Simulation summary

Calculations on a Si dangling bond (backed by two Si and one Ge, a model of the Pb1 centre) with added NH2 near the interface of SiO2 on Si0.75Ge0.25(001) strained to Si (1.0 Å into the Si0.75Ge0.25 from interface 1) with r2SCAN (remark: one site in one model; shallow levels aren't counted; a lower structure may be missing; the passivant also bonds to other atoms; its depth differs with its charge) yield a stable charge across the gap of Si0.75Ge0.25 of 0.00 e.
Calculations on an O vacancy with 2 H atoms added near the interface between SiO2 and GaN(1-100) (distance from interface 1 into the amorphous SiO2: 0.7 Å) with r2SCAN (remark: one site in one model; includes a wider rearrangement of the stack; not checked against measurements) yield a binding energy (positive if bound) relative to 2 free H atoms (charge +2 before and after) of 7.46 eV, a binding energy (positive if bound) relative to 2 free H atoms (Fermi level at the VBM of GaN) of 7.21 eV and a binding energy (positive if bound) relative to 2 free H atoms (Fermi level at mid-gap of GaN) of 5.52 eV.
With HSE06, we obtain for an In atom (bonded to 1 O at 2.37 Å, 2 As at 2.77 to 2.79 Å and 1 Al at 2.79 Å; 1.4 Å from the defect's centre; 0.1 Å into the amorphous Al2O3 from the interface) at an O vacancy (charge 0; 0.8 Å into the amorphous Al2O3 from the interface) in a stack of Al2O3 on the cation-terminated In0.5Ga0.5As(001) surface (remark: one small model of the interface; the alloy is an ordered stand-in; atoms move off their sites) an intrinsic-atomic-orbital (IAO) charge of In (ground state) of 0.35 e.
With rev-vdW-DF2, we obtain for the reaction Ru(dmpd)2* → Ru(dmpd)* + dmpd* on Ru(0001) precovered with 7.5 O per nm² (1.59 nm² cell, dmpd: 2,4-dimethylpentadienyl) (remark: this method missed its lab check on clean surfaces' barriers; the barrier may be far too high, as the path may not begin at the reactant's lowest pose; the clean surface's value is doubtful; DFT didn't follow the whole path; the saddle is mainly another motion than the bond's breaking; it binds differently on the clean surface) an energy of the transition state less that on the clean surface, both relative to the gas of 0.86 eV.
With transition-state theory on PBEsol, we obtain for a single Cu adatom at a close-packed step of Pd(100) (remark: the same calculation in r2SCAN+rVV10 missed its lab check on barriers) a rate per path of hopping on the terrace (25 °C) of 0.40 s⁻¹, a rate per path of hopping on the terrace (100 °C) of 160 s⁻¹, a rate per path of hopping on the terrace (250 °C) of 150000 s⁻¹ and a rate per path of hopping on the terrace (400 °C) of 6.8e+06 s⁻¹.
Calculations on one Kr atom in MgSiO3 with an amorphous structure (at one cell's bottleneck, in a ring of 2 Mg, 3 Si and 5 O atoms, centred 1.69 Å from the nearest atom of the undisturbed glass, closest contact Kr to O 2.57 Å) with rev-vdW-DF2 on r2SCAN+rVV10 geometries (remark: not checked against measurements; a learned potential made the glass; bonds of the glass change; counted from a lower form of the glass) yield a barrier to permeation (highest point of the easiest path through the glass, relative to the free gas) of 4.05 eV and a barrier to diffusion (highest point of the easiest path through the glass, relative to the lowest site) of 3.91 eV.
Calculations on Sn-site Os in rutile SnO2 in P4_2/mnm (spin magnetic moments of 0 and 1 μB in charge states +2 and +1, respectively, metastable in charge state +1) with HISS + one-dimensional multiphonon theory with HSE06 coupling (remark: a lower electronic state was found; other routes probably dominate; such values missed their lab check badly, and real capture can be far faster) yield a direct multiphonon capture cross-section at 300 K (hole capture at charge +1) of 5.1e-24 cm².
With rev-vdW-DF2, we obtain for one Ni atom in Mo(100) (substitutional site, top surface layer) (remark: this method missed its lab check on pure metals) a substitution energy (Ni taken from ferromagnetic solid Ni, Mo returned to solid Mo) of -0.79 eV.
Calculations on a Zn-on-Ga antisite adjacent to In-site Hf in InGaZnO4 in P2/m (Ga and Zn ordered in rows, charge +1, spin 1/2, on the In site with 6 O at a mean 2.19 Å, about Cs symmetry, nucleus: Hf with 7 O at 2.08 to 2.33 Å, part of the defect, 6.18 Å from the atom with the most spin) with HSE06 (remark: the isotropic part lacks core polarization) yield an isotropic ¹⁷⁷Hf hyperfine coupling a of -0.16 MHz and an axial ¹⁷⁷Hf hyperfine coupling b (A∥ = a + 2b) of 0.02 MHz.
Calculations on B at the Σ11 (332)[1-10] symmetric tilt grain boundary in bcc W (1.06 solute atoms per nm²) with RPBE (remark: the same calculation in r2SCAN missed its lab check) yield a segregation energy from its most stable site in bulk W (negative if bound) (most stable site) of -2.74 eV.
Calculations on penetration of atomic chlorine into the silicon-terminated (111) surface of C54-phase TiSi2 (axes a < b < c, 1.5 Cl atoms/nm², from its most stable site on the surface to that 2.15 to 4.3 Å deep) with rev-vdW-DF2 (remark: not checked against measurements; the clean surface is partly reconstructed; the saddle leads to a state with a displaced host atom) yield an overall barrier (without zero-point energy) of 4.88 eV and a zero-point correction to the barrier of 0 eV.
Calculations on GaP (F-43m) with Zn on 6.25% of the Ga sites (1.5×10²¹ cm⁻³) (periodic array of neutral dopants, at the undoped r2SCAN lattice, no spin-orbit coupling) with TASK on r2SCAN geometries (remark: not checked against measurements) yield a calculated band gap of the undoped host of 2.369 eV.
With r2SCAN-D4//ωB97X-D3(BJ), we obtain for the gas-phase dissociative electron attachment e⁻ + Hf(OMe)4(thf) → Hf(OMe)3(thf) + OCH3⁻ (thf: tetrahydrofuran) (remark: not checked against measurements) a thermochemical threshold energy at 0 K of 3.46 eV.
Calculations on the reaction N-InMe(NH2)* + NH3 → N-In(NH2)2* + CH4 (co-reactant's ligand exchange; following N-H* + InMe3 → N-InMe2* + CH4 and then N-InMe2* + NH3 → N-InMe(NH2)* + CH4; the grafted In is bonded to one N and two NH2 of the surface) on NH2/NH-terminated β-Si3N4(0001) (6.0 and 6.0 nm⁻², respectively) (A_cell = 1.50 nm²) with r2SCAN+rVV10 yield a calculated gap of the thin slab with its surface states (before the step) of 3.58 eV, a calculated gap of the thin slab with its surface states (at the transition state) of 3.20 eV and a calculated gap of the thin slab with its surface states (after the step, with any gaseous product gone) of 3.52 eV.
Calculations on In-site Cr in zincblende InP in F-43m (defect conc. 1E20/cm³, zero charge, 3 unpaired e⁻) with PBEsol (partly with r2SCAN force constants) + T-matrix and Boltzmann transport (remark: the same calculation in r2SCAN missed its lab check; leaves out scattering by the defect's spin or reorientation; rough, as its electronic state depends on the k-points; sensitive to a small gap between the defect's levels) yield a mean phonon-defect scattering rate from the mass change alone (0.5 THz) of 0.017 ns⁻¹, a mean phonon-defect scattering rate from the mass change alone (1 THz) of 0.35 ns⁻¹, a mean phonon-defect scattering rate from the mass change alone (1.5 THz) of 3.1 ns⁻¹, a mean phonon-defect scattering rate from the mass change alone (2 THz) of 21 ns⁻¹ and a mean phonon-defect scattering rate from the mass change alone (3 THz) of 32 ns⁻¹.
Calculations on the nearest metal to an H on metal at an O vacancy holding two H (charge +2) in a-InZnO (In:Zn = 1:2) with r2SCAN (remark: such values missed their lab check; a learned potential made the glass) yield a size of the quadrupole coupling C_Q of ⁶⁷Zn (mean over 6 sites where that is Zn) of 19.4 MHz, a size of the quadrupole coupling C_Q of ⁶⁷Zn (lowest of 6 sites where that is Zn) of 10.2 MHz, a size of the quadrupole coupling C_Q of ⁶⁷Zn (highest of 6 sites where that is Zn) of 30.3 MHz and a scatter (1σ) of the size of the quadrupole coupling C_Q of ⁶⁷Zn (over 6 sites where that is Zn) of 6.9 MHz.